We ran binary-encounter-Bethe (BEB) theory on Hartree-Fock orbitals with an ωB97M-V threshold on gaseous BCl2(OSiH3) (name: dichloro(siloxy)borane) (remark: not checked against measurements) and found that its electron-impact total ionization cross section (TICS) at 100 eV is 12.0 Å², its electron-impact total ionization cross section (TICS) at 200 eV is 9.50 Å², its electron-impact total ionization cross section (TICS) at 500 eV is 5.54 Å² and its electron-impact total ionization cross section (TICS) at 1000 eV is 3.34 Å².

When gaseous InH(OH)2 (name: hydridodihydroxoindium) is calculated with binary-encounter-Bethe (BEB) theory on Hartree-Fock orbitals with an ωB97M-V threshold (remark: not checked against measurements), the electron-impact total ionization cross section (TICS) at 100 eV is 7.77 Å², the electron-impact total ionization cross section (TICS) at 200 eV is 6.74 Å², the electron-impact total ionization cross section (TICS) at 500 eV is 4.30 Å² and the electron-impact total ionization cross section (TICS) at 1000 eV is 2.71 Å².

When gaseous PCl5 (name: phosphorus pentachloride) is calculated with binary-encounter-Bethe (BEB) theory on Hartree-Fock orbitals with an ωB97M-V threshold (remark: not checked against measurements), the electron-impact total ionization cross section (TICS) at 100 eV is 17.0 Å², the electron-impact total ionization cross section (TICS) at 200 eV is 13.2 Å², the electron-impact total ionization cross section (TICS) at 500 eV is 7.60 Å² and the electron-impact total ionization cross section (TICS) at 1000 eV is 4.56 Å².

When gaseous AsF4 (name: arsenic tetrafluoride) is calculated with binary-encounter-Bethe (BEB) theory on Hartree-Fock orbitals with an ωB97M-V threshold (remark: not checked against measurements), the electron-impact total ionization cross section (TICS) at 100 eV is 6.17 Å², the electron-impact total ionization cross section (TICS) at 200 eV is 5.80 Å², the electron-impact total ionization cross section (TICS) at 500 eV is 3.90 Å² and the electron-impact total ionization cross section (TICS) at 1000 eV is 2.50 Å².

When gaseous GeF4(PMe3) (name: tetrafluoro(trimethylphosphine)germanium) is calculated with binary-encounter-Bethe (BEB) theory on Hartree-Fock orbitals with an ωB97M-V threshold (remark: not checked against measurements), the electron-impact total ionization cross section (TICS) at 100 eV is 16.5 Å², the electron-impact total ionization cross section (TICS) at 200 eV is 14.1 Å², the electron-impact total ionization cross section (TICS) at 500 eV is 8.80 Å² and the electron-impact total ionization cross section (TICS) at 1000 eV is 5.47 Å².

We ran binary-encounter-Bethe (BEB) theory on Hartree-Fock orbitals with an ωB97M-V threshold on gaseous TaOCl3 (name: trichlorooxotantalum) (remark: not checked against measurements; Hartree-Fock's electronic state may differ from DFT's) and found that its electron-impact total ionization cross section (TICS) at 100 eV is 13.2 Å², its electron-impact total ionization cross section (TICS) at 200 eV is 10.6 Å², its electron-impact total ionization cross section (TICS) at 500 eV is 6.30 Å² and its electron-impact total ionization cross section (TICS) at 1000 eV is 3.83 Å².

We ran binary-encounter-Bethe (BEB) theory on Hartree-Fock orbitals with an ωB97M-V threshold on gaseous GaCl2(OiPr) (name: dichloro(isopropoxo)gallium) (remark: not checked against measurements) and found that its electron-impact total ionization cross section (TICS) at 100 eV is 17.1 Å², its electron-impact total ionization cross section (TICS) at 200 eV is 13.9 Å², its electron-impact total ionization cross section (TICS) at 500 eV is 8.39 Å² and its electron-impact total ionization cross section (TICS) at 1000 eV is 5.18 Å².

When gaseous CF3CH2 (name: 2,2,2-trifluoroethyl radical) is calculated with binary-encounter-Bethe (BEB) theory on Hartree-Fock orbitals with an ωB97M-V threshold (remark: not checked against measurements), the electron-impact total ionization cross section (TICS) at 100 eV is 6.42 Å², the electron-impact total ionization cross section (TICS) at 200 eV is 5.86 Å², the electron-impact total ionization cross section (TICS) at 500 eV is 3.85 Å² and the electron-impact total ionization cross section (TICS) at 1000 eV is 2.45 Å².

We ran binary-encounter-Bethe (BEB) theory on Hartree-Fock orbitals with an ωB97M-V threshold on gaseous ZnCl(OH) (name: chloro(hydroxo)zinc) (remark: not checked against measurements) and found that its electron-impact total ionization cross section (TICS) at 100 eV is 7.56 Å², its electron-impact total ionization cross section (TICS) at 200 eV is 6.41 Å², its electron-impact total ionization cross section (TICS) at 500 eV is 4.10 Å² and its electron-impact total ionization cross section (TICS) at 1000 eV is 2.61 Å².

We ran binary-encounter-Bethe (BEB) theory on Hartree-Fock orbitals with an ωB97M-V threshold on gaseous Ga(NCO) (name: (isocyanato)gallium) (remark: not checked against measurements) and found that its electron-impact total ionization cross section (TICS) at 100 eV is 7.02 Å², its electron-impact total ionization cross section (TICS) at 200 eV is 5.95 Å², its electron-impact total ionization cross section (TICS) at 500 eV is 3.81 Å² and its electron-impact total ionization cross section (TICS) at 1000 eV is 2.43 Å².

We ran binary-encounter-Bethe (BEB) theory on Hartree-Fock orbitals with an ωB97M-V threshold on gaseous SiCl(OMe)3 (name: chlorotrimethoxysilane) (remark: not checked against measurements) and found that its electron-impact total ionization cross section (TICS) at 100 eV is 17.6 Å², its electron-impact total ionization cross section (TICS) at 200 eV is 14.4 Å², its electron-impact total ionization cross section (TICS) at 500 eV is 8.69 Å² and its electron-impact total ionization cross section (TICS) at 1000 eV is 5.31 Å².

When gaseous SiCl2(NH2)2 (name: diaminodichlorosilane) is calculated with binary-encounter-Bethe (BEB) theory on Hartree-Fock orbitals with an ωB97M-V threshold (remark: not checked against measurements), the electron-impact total ionization cross section (TICS) at 100 eV is 13.2 Å², the electron-impact total ionization cross section (TICS) at 200 eV is 10.4 Å², the electron-impact total ionization cross section (TICS) at 500 eV is 6.05 Å² and the electron-impact total ionization cross section (TICS) at 1000 eV is 3.65 Å².

When gaseous CHBr3 (name: tribromomethane) is calculated with binary-encounter-Bethe (BEB) theory on Hartree-Fock orbitals with an ωB97M-V threshold (remark: not checked against measurements), the electron-impact total ionization cross section (TICS) at 100 eV is 12.8 Å², the electron-impact total ionization cross section (TICS) at 200 eV is 9.69 Å², the electron-impact total ionization cross section (TICS) at 500 eV is 5.47 Å² and the electron-impact total ionization cross section (TICS) at 1000 eV is 3.26 Å².

When gaseous PdCl2 (name: palladium dichloride) is calculated with binary-encounter-Bethe (BEB) theory on Hartree-Fock orbitals with an ωB97M-V threshold (remark: not checked against measurements; Hartree-Fock's electronic state may differ from DFT's), the electron-impact total ionization cross section (TICS) at 100 eV is 10.1 Å², the electron-impact total ionization cross section (TICS) at 200 eV is 8.13 Å², the electron-impact total ionization cross section (TICS) at 500 eV is 4.86 Å² and the electron-impact total ionization cross section (TICS) at 1000 eV is 2.98 Å².

We ran binary-encounter-Bethe (BEB) theory on Hartree-Fock orbitals with an ωB97M-V threshold on gaseous GaOCl (name: chlorooxogallium) (remark: not checked against measurements) and found that its electron-impact total ionization cross section (TICS) at 100 eV is 7.32 Å², its electron-impact total ionization cross section (TICS) at 200 eV is 6.10 Å², its electron-impact total ionization cross section (TICS) at 500 eV is 3.84 Å² and its electron-impact total ionization cross section (TICS) at 1000 eV is 2.43 Å².

When gaseous TaCl4(NHMe) (name: tetrachloro(methylamido)tantalum) is calculated with binary-encounter-Bethe (BEB) theory on Hartree-Fock orbitals with an ωB97M-V threshold (remark: not checked against measurements; Hartree-Fock's electronic state may differ from DFT's), the electron-impact total ionization cross section (TICS) at 100 eV is 19.8 Å², the electron-impact total ionization cross section (TICS) at 200 eV is 15.6 Å², the electron-impact total ionization cross section (TICS) at 500 eV is 9.12 Å² and the electron-impact total ionization cross section (TICS) at 1000 eV is 5.51 Å².

When gaseous NbCl5(OH2) (name: aquapentachloroniobium) is calculated with binary-encounter-Bethe (BEB) theory on Hartree-Fock orbitals with an ωB97M-V threshold (remark: not checked against measurements; Hartree-Fock's electronic state may differ from DFT's), the electron-impact total ionization cross section (TICS) at 100 eV is 20.1 Å², the electron-impact total ionization cross section (TICS) at 200 eV is 15.9 Å², the electron-impact total ionization cross section (TICS) at 500 eV is 9.30 Å² and the electron-impact total ionization cross section (TICS) at 1000 eV is 5.62 Å².

We ran binary-encounter-Bethe (BEB) theory on Hartree-Fock orbitals with an ωB97M-V threshold on gaseous TiCl(OMe)3 (name: chlorotrimethoxotitanium) (remark: not checked against measurements; Hartree-Fock's electronic state may differ from DFT's) and found that its electron-impact total ionization cross section (TICS) at 100 eV is 18.5 Å², its electron-impact total ionization cross section (TICS) at 200 eV is 15.3 Å², its electron-impact total ionization cross section (TICS) at 500 eV is 9.25 Å² and its electron-impact total ionization cross section (TICS) at 1000 eV is 5.68 Å².

We ran binary-encounter-Bethe (BEB) theory on Hartree-Fock orbitals with an ωB97M-V threshold on gaseous CH2=NH (name: methanimine) (remark: not checked against measurements) and found that its electron-impact total ionization cross section (TICS) at 100 eV is 4.61 Å², its electron-impact total ionization cross section (TICS) at 200 eV is 3.73 Å², its electron-impact total ionization cross section (TICS) at 500 eV is 2.22 Å² and its electron-impact total ionization cross section (TICS) at 1000 eV is 1.35 Å².

We ran binary-encounter-Bethe (BEB) theory on Hartree-Fock orbitals with an ωB97M-V threshold on gaseous GeMe4 (name: tetramethylgermane) (remark: not checked against measurements) and found that its electron-impact total ionization cross section (TICS) at 100 eV is 15.1 Å², its electron-impact total ionization cross section (TICS) at 200 eV is 11.7 Å², its electron-impact total ionization cross section (TICS) at 500 eV is 6.70 Å² and its electron-impact total ionization cross section (TICS) at 1000 eV is 4.02 Å².

We ran binary-encounter-Bethe (BEB) theory on Hartree-Fock orbitals with an ωB97M-V threshold on gaseous ZrMeF3 (name: trifluoro(methyl)zirconium) (remark: not checked against measurements; Hartree-Fock's electronic state may differ from DFT's) and found that its electron-impact total ionization cross section (TICS) at 100 eV is 8.96 Å², its electron-impact total ionization cross section (TICS) at 200 eV is 7.91 Å², its electron-impact total ionization cross section (TICS) at 500 eV is 5.08 Å² and its electron-impact total ionization cross section (TICS) at 1000 eV is 3.20 Å².

We ran binary-encounter-Bethe (BEB) theory on Hartree-Fock orbitals with an ωB97M-V threshold on gaseous CHFBr2 (name: dibromofluoromethane) (remark: not checked against measurements) and found that its electron-impact total ionization cross section (TICS) at 100 eV is 9.93 Å², its electron-impact total ionization cross section (TICS) at 200 eV is 7.86 Å², its electron-impact total ionization cross section (TICS) at 500 eV is 4.62 Å² and its electron-impact total ionization cross section (TICS) at 1000 eV is 2.80 Å².

When gaseous CdCl2 (name: cadmium dichloride) is calculated with binary-encounter-Bethe (BEB) theory on Hartree-Fock orbitals with an ωB97M-V threshold (remark: not checked against measurements), the electron-impact total ionization cross section (TICS) at 100 eV is 9.93 Å², the electron-impact total ionization cross section (TICS) at 200 eV is 7.99 Å², the electron-impact total ionization cross section (TICS) at 500 eV is 4.80 Å² and the electron-impact total ionization cross section (TICS) at 1000 eV is 2.95 Å².

We ran binary-encounter-Bethe (BEB) theory on Hartree-Fock orbitals with an ωB97M-V threshold on gaseous SiF3(NH2) (name: aminotrifluorosilane) (remark: not checked against measurements) and found that its electron-impact total ionization cross section (TICS) at 100 eV is 7.05 Å², its electron-impact total ionization cross section (TICS) at 200 eV is 6.37 Å², its electron-impact total ionization cross section (TICS) at 500 eV is 4.15 Å² and its electron-impact total ionization cross section (TICS) at 1000 eV is 2.63 Å².

When gaseous VF3 (name: vanadium trifluoride) is calculated with binary-encounter-Bethe (BEB) theory on Hartree-Fock orbitals with an ωB97M-V threshold (remark: not checked against measurements; Hartree-Fock's electronic state may differ from DFT's), the electron-impact total ionization cross section (TICS) at 100 eV is 5.69 Å², the electron-impact total ionization cross section (TICS) at 200 eV is 5.42 Å², the electron-impact total ionization cross section (TICS) at 500 eV is 3.70 Å² and the electron-impact total ionization cross section (TICS) at 1000 eV is 2.39 Å².

When gaseous YCl3(C2H4) (name: trichloro(ethylene)yttrium) is calculated with binary-encounter-Bethe (BEB) theory on Hartree-Fock orbitals with an ωB97M-V threshold (remark: not checked against measurements; Hartree-Fock's electronic state may differ from DFT's), the electron-impact total ionization cross section (TICS) at 100 eV is 17.1 Å², the electron-impact total ionization cross section (TICS) at 200 eV is 13.4 Å², the electron-impact total ionization cross section (TICS) at 500 eV is 7.74 Å² and the electron-impact total ionization cross section (TICS) at 1000 eV is 4.66 Å².

We ran binary-encounter-Bethe (BEB) theory on Hartree-Fock orbitals with an ωB97M-V threshold on gaseous In(OH)3 (name: trihydroxoindium) (remark: not checked against measurements) and found that its electron-impact total ionization cross section (TICS) at 100 eV is 9.58 Å², its electron-impact total ionization cross section (TICS) at 200 eV is 8.35 Å², its electron-impact total ionization cross section (TICS) at 500 eV is 5.33 Å² and its electron-impact total ionization cross section (TICS) at 1000 eV is 3.36 Å².

When gaseous AsFCl2 (name: dichlorofluoroarsine) is calculated with binary-encounter-Bethe (BEB) theory on Hartree-Fock orbitals with an ωB97M-V threshold (remark: not checked against measurements), the electron-impact total ionization cross section (TICS) at 100 eV is 9.57 Å², the electron-impact total ionization cross section (TICS) at 200 eV is 7.66 Å², the electron-impact total ionization cross section (TICS) at 500 eV is 4.53 Å² and the electron-impact total ionization cross section (TICS) at 1000 eV is 2.75 Å².

When gaseous SbCl2(SH) (name: dichloro(sulfanyl)antimony) is calculated with binary-encounter-Bethe (BEB) theory on Hartree-Fock orbitals with an ωB97M-V threshold (remark: not checked against measurements), the electron-impact total ionization cross section (TICS) at 100 eV is 13.1 Å², the electron-impact total ionization cross section (TICS) at 200 eV is 9.91 Å², the electron-impact total ionization cross section (TICS) at 500 eV is 5.57 Å² and the electron-impact total ionization cross section (TICS) at 1000 eV is 3.31 Å².

We ran binary-encounter-Bethe (BEB) theory on Hartree-Fock orbitals with an ωB97M-V threshold on gaseous GeH2FCl (name: chlorofluorogermane) (remark: not checked against measurements) and found that its electron-impact total ionization cross section (TICS) at 100 eV is 7.25 Å², its electron-impact total ionization cross section (TICS) at 200 eV is 5.84 Å², its electron-impact total ionization cross section (TICS) at 500 eV is 3.48 Å² and its electron-impact total ionization cross section (TICS) at 1000 eV is 2.12 Å².

When gaseous ScCl2(NCO) (name: dichloro(isocyanato)scandium) is calculated with binary-encounter-Bethe (BEB) theory on Hartree-Fock orbitals with an ωB97M-V threshold (remark: not checked against measurements; Hartree-Fock's electronic state may differ from DFT's), the electron-impact total ionization cross section (TICS) at 100 eV is 12.7 Å², the electron-impact total ionization cross section (TICS) at 200 eV is 10.3 Å², the electron-impact total ionization cross section (TICS) at 500 eV is 6.18 Å² and the electron-impact total ionization cross section (TICS) at 1000 eV is 3.78 Å².

We ran binary-encounter-Bethe (BEB) theory on Hartree-Fock orbitals with an ωB97M-V threshold on gaseous SnCl4(SMe2) (name: tetrachloro(dimethyl sulfide)tin) (remark: not checked against measurements) and found that its electron-impact total ionization cross section (TICS) at 100 eV is 23.0 Å², its electron-impact total ionization cross section (TICS) at 200 eV is 17.8 Å², its electron-impact total ionization cross section (TICS) at 500 eV is 10.2 Å² and its electron-impact total ionization cross section (TICS) at 1000 eV is 6.11 Å².